Compound; Symmetry; Functional; ΔEf [eV per atom]
FeBa2As2O6; C2/m; r2SCAN+U; -2.13
RbPuGeS3; P21/m; r2SCAN+rVV10; -1.38